DFT results

Within rev-vdW-DF2, CH3N(CH3)CH2C(CH3)O adsorbed on the Al/Cu-terminated (101) surface of θ-CuAl2 is found to have a d_max(C-N) within the adsorbate of 1.50 Å.